Simulation summary

At the transition-state theory on r2SCAN+rVV10 level, the reaction B-N + HBr → B-Br + H-N of one molecule with one B-N bond in amorphous sp² network of BN (at one 1.44 Å bond picked as typical, with the attacked B bonded to 3 N, and the leaving N to 3 B at angles of 110° and 119° to the bond) (remark: not checked against measurements; the glass is a bond-switching model; the highest of 3 saddles; no tunnelling or back reaction) shows a log10 of the attempt frequency in s⁻¹ at 900 °C, including the zero-point energy factor of 12.4.

According to transition-state theory on r2SCAN+rVV10, the reaction Si-OH + HBr → Si-Br + H2O of one molecule with one Si-OH bond in amorphous SiO2 with one OH group to six Si (modelled as Si36O75H6) (at one 1.62 Å bond picked for a low product, with the attacked Si bonded to 4 O, and the leaving O to 1 H and 1 Si at an angle of 118° to the bond) (remark: not checked against measurements; the glass is a bond-switching model; rough, as the saddle's unstable mode wasn't resolved; no tunnelling or back reaction) has a log10 of the attempt frequency in s⁻¹ at 25 °C, including the zero-point energy factor of 9.7, a log10 rate coefficient (s⁻¹, molecule already at the bond, 400 °C) of 0.7, a decadic logarithm of the rate in s⁻¹, normalised per bond, with the dissolved molecules in equilibrium with 1 bar of gas at 400 °C of -2.5, a log10 of the attempt frequency in s⁻¹ at 400 °C, including the zero-point energy factor of 10.5, a log10 rate coefficient (s⁻¹, molecule already at the bond, 900 °C) of 5.0 and a decadic logarithm of the rate in s⁻¹, normalised per bond, with the dissolved molecules in equilibrium with 1 bar of gas at 900 °C of 0.4.

At the transition-state theory on r2SCAN+rVV10 level, the reaction Si-O + CH3OH → Si-OCH3 + H-O of one molecule with one Si-O bond in glassy phosphosilicate network of composition Si32P4O74 with 0.125 P atoms per Si (at one 1.62 Å bond picked as typical, with the attacked Si bonded to 4 O, and the leaving O to 2 Si at an angle of 131° to the bond) (remark: not checked against measurements; the glass is a bond-switching model; no tunnelling or back reaction) shows a log10 of the attempt frequency in s⁻¹ at 900 °C, including the zero-point energy factor of 13.2.

According to transition-state theory on r2SCAN+rVV10, the reaction Ge-Se + NH3 → Ge-NH2 + H-Se of one molecule with one Ge-Se bond in amorphous GeSe (at one 2.4 Å bond picked as typical, with the attacked Ge bonded to 2 Se and 2 Ge, and the leaving Se to 2 Ge at an angle of 96° to the bond) (remark: not checked against measurements; a learned potential made the glass; other bonds change too; the highest of 2 saddles; includes the molecule's move from another atom, where it may react more easily; rough, as the saddle's unstable mode wasn't resolved; the attacked bond doesn't fully break; no tunnelling or back reaction) has a log10 of the attempt frequency in s⁻¹ at 25 °C, including the zero-point energy factor of 15.4, a log10 rate coefficient (s⁻¹, molecule already at the bond, 400 °C) of 0.3, a log10 of the attempt frequency in s⁻¹ at 400 °C, including the zero-point energy factor of 14.1, a log10 rate coefficient (s⁻¹, molecule already at the bond, 900 °C) of 5.9 and a log10 of the attempt frequency in s⁻¹ at 900 °C, including the zero-point energy factor of 13.8.

According to transition-state theory on r2SCAN+rVV10, the reaction Si-C + H2S → Si-SH + H-C of one molecule with one Si-C bond in amorphous silicon oxycarbide with 9% C and no H (modelled as Si42C10O64) (at one 1.88 Å bond picked as typical, with the attacked Si bonded to 2 O and 2 C, and the leaving C to 4 Si at angles of 87°, 109° and 139° to the bond) (remark: not checked against measurements; the glass is a bond-switching model; no tunnelling or back reaction) has a log10 of the attempt frequency in s⁻¹ at 900 °C, including the zero-point energy factor of 11.2.

According to transition-state theory on r2SCAN+rVV10, the reaction Si-C + H2 → Si-H + H-C of one molecule with one Si-C bond in Si46N32C26H28 model of a-SiCN:H at 21 at% H (at one 1.9 Å bond picked as typical, with the attacked Si bonded to 3 N and 1 C, and the leaving C to 1 H and 3 Si at angles of 87°, 123° and 136° to the bond) (remark: not checked against measurements; the glass is a bond-switching model; other bonds change too; no tunnelling or back reaction) has a log10 of the attempt frequency in s⁻¹ at 25 °C, including the zero-point energy factor of 11.8, a log10 of the attempt frequency in s⁻¹ at 400 °C, including the zero-point energy factor of 11.7 and a log10 of the attempt frequency in s⁻¹ at 900 °C, including the zero-point energy factor of 11.5.

According to transition-state theory on r2SCAN+rVV10, the reaction Ca-O + NH3 → Ca-NH2 + H-O of one molecule with one Ca-O bond in amorphous CaMgSi2O6 (at one 2.36 Å bond picked as typical, with the attacked Ca bonded to 6 O, and the leaving O to 1 Si, 1 Mg and 1 Ca at angles of 104° and 129° to the bond) (remark: not checked against measurements; a learned potential made the glass; other bonds change too; includes the molecule's move from another atom, where it may react more easily; the attacked bond doesn't fully break; no tunnelling or back reaction) has a log10 of the attempt frequency in s⁻¹ at 25 °C, including the zero-point energy factor of 14.3, a log10 of the attempt frequency in s⁻¹ at 400 °C, including the zero-point energy factor of 13.5 and a log10 of the attempt frequency in s⁻¹ at 900 °C, including the zero-point energy factor of 13.3.

At the transition-state theory on r2SCAN+rVV10 level, the reaction Si-N + HCl → Si-Cl + H-N of one molecule with one Si-N bond in Si-rich a-SiN:H with 13 at.% H (Si52N56H16 model) (at one 1.78 Å bond picked for a low transition state, with the attacked Si bonded to 3 N and 1 Si, and the leaving N to 3 Si at angles of 103° and 113° to the bond) (remark: not checked against measurements; the glass is a bond-switching model; the attacked bond doesn't fully break; no tunnelling or back reaction) shows a log10 of the attempt frequency in s⁻¹ at 25 °C, including the zero-point energy factor of 13.5, a log10 rate coefficient (s⁻¹, molecule already at the bond, 400 °C) of 11.8, a decadic logarithm of the rate in s⁻¹, normalised per bond, with the dissolved molecules in equilibrium with 1 bar of gas at 400 °C of 7.8, a log10 of the attempt frequency in s⁻¹ at 400 °C, including the zero-point energy factor of 12.9, a log10 rate coefficient (s⁻¹, molecule already at the bond, 900 °C) of 12.1 and a decadic logarithm of the rate in s⁻¹, normalised per bond, with the dissolved molecules in equilibrium with 1 bar of gas at 900 °C of 7.1.

According to transition-state theory on r2SCAN+rVV10, the reaction Sn-O + NH3 → Sn-NH2 + H-O of one molecule with one Sn-O bond in amorphous SnO2 network (at one 2.12 Å bond picked as typical, with the attacked Sn bonded to 6 O, and the leaving O to 4 Sn at angles of 95°, 100° and 117° to the bond) (remark: not checked against measurements; a learned potential made the glass; other bonds change too; includes the molecule's move from another atom, where it may react more easily; no tunnelling or back reaction) has a log10 of the attempt frequency in s⁻¹ at 25 °C, including the zero-point energy factor of 14.4, a log10 of the attempt frequency in s⁻¹ at 400 °C, including the zero-point energy factor of 13.5 and a log10 of the attempt frequency in s⁻¹ at 900 °C, including the zero-point energy factor of 13.3.

At the transition-state theory on r2SCAN+rVV10 level, the reaction Hf-O + H2S → Hf-SH + H-O of one molecule with one Hf-O bond in amorphous HfSiO4 (at one 1.97 Å bond picked for a low product, with the attacked Hf bonded to 6 O, and the leaving O to 2 Hf at an angle of 107° to the bond) (remark: not checked against measurements; a learned potential made the glass; other bonds change too; includes the molecule's move from another atom, where it may react more easily; the attacked bond doesn't fully break; no tunnelling or back reaction) shows a log10 of the attempt frequency in s⁻¹ at 25 °C, including the zero-point energy factor of 13.9, a log10 of the attempt frequency in s⁻¹ at 400 °C, including the zero-point energy factor of 13.4 and a log10 of the attempt frequency in s⁻¹ at 900 °C, including the zero-point energy factor of 13.3.

According to transition-state theory on r2SCAN+rVV10, the reaction Si-O + CH3OH → Si-OCH3 + H-O of one molecule with one Si-O bond in methylated silica glass (SiCOH) with equal numbers of methyl groups and Si atoms (simulation cell Si22C22O33H66) (at one 1.64 Å bond picked for a low transition state, with the attacked Si bonded to 3 O and 1 C, and the leaving O to 2 Si at an angle of 127° to the bond) (remark: not checked against measurements; the glass is a bond-switching model; no tunnelling or back reaction) has a log10 of the attempt frequency in s⁻¹ at 25 °C, including the zero-point energy factor of 12.5, a log10 rate coefficient (s⁻¹, molecule already at the bond, 400 °C) of 0.2, a decadic logarithm of the rate in s⁻¹, normalised per bond, with the dissolved molecules in equilibrium with 1 bar of gas at 400 °C of -3.3, a log10 of the attempt frequency in s⁻¹ at 400 °C, including the zero-point energy factor of 11.8, a log10 rate coefficient (s⁻¹, molecule already at the bond, 900 °C) of 4.9 and a decadic logarithm of the rate in s⁻¹, normalised per bond, with the dissolved molecules in equilibrium with 1 bar of gas at 900 °C of 0.1.

At the transition-state theory on r2SCAN+rVV10 level, the reaction Si-C + HCl → Si-Cl + H-C of one molecule with one Si-C bond in hydrogenated amorphous silicon carbide (a-SiC:H, 42 at.% H, Si40C44H60 cell) (at one 1.95 Å bond picked as typical, with the attacked Si bonded to 1 H and 3 C, and the leaving C to 4 Si at angles of 108°, 109° and 110° to the bond) (remark: not checked against measurements; the glass is a bond-switching model; the highest of 2 saddles; a higher saddle may lie on the way; no tunnelling or back reaction) shows a log10 of the attempt frequency in s⁻¹ at 900 °C, including the zero-point energy factor of 13.1.